{"compound": "tetragonal zirconium(IV) oxide", "space_group": "No. 137", "system": "(100) facet, film 7.2 angstroms in thickness", "method": "HSE06", "theoretical energy band gap [eV]": 5.14, "experimental value": "bulk ZrO2 (tetragonal, P42/nmc): band gap 5.8 eV"}
{"compound": "rhombohedral TiSiC2", "space_group": "No. 160", "system": "N on the C site (NC) (next to 1 Si and 3 Ti), on 1 of 14 sublattice sites", "method": "r2SCAN", "remark": "doubtful: the moment doesn't fit the electron count, so bands are partly filled on this k-mesh", "cell spin magnetic moment [Bohr magnetons]": 0.770, "largest local spin magnetic moment μ_spin [Bohr magnetons]": 0.082}
{"compound": "cubic RuGe", "space_group": "No. 221", "system": "neutral Ru vacancy (VRu), supercell of 32 atoms, under ruthenium-rich conditions", "method": "SevenNet-0 (machine-learned potential)", "formation energy [eV]": 0.00}
{"compound": "rhombohedral Cd5S4Se", "space_group": "No. 160", "method": "PW91", "remark": "doubtful: it includes the strain energy of another functional's geometry", "formation enthalpy [eV atom⁻¹]": -0.67}
{"compound": "ε-SnCu3", "space_group": "No. 59", "system": "(100) facet, film 8.5 angstroms in thickness", "method": "LDA", "electronic DOS in a window of about ±0.2 eV centered on the Fermi energy [states/eV per atom]": 0.319}
{"compound": "stannite-type copper zinc tin sulphide", "method": "PBEsol", "remark": "doubtful", "theoretical maximum bandgap in the neighbourhood of the Fermi energy [eV]": 0.314}
{"compound": "tetragonal IrLaSi3", "space_group": "No. 107", "system": "(100) facet, film 4.3 angstroms in thickness", "method": "r2SCAN+rVV10", "electronic DOS in a window of about ±0.2 eV centered on the Fermi energy [states/eV per atom]": 0.575}
{"compound": "PbSnBa2O6", "system": "thin film exposing the (100) face, approx. thickness 9 Å, Se instead of the outermost O", "method": "PBEsol", "theoretical energy band gap [eV]": 0.00}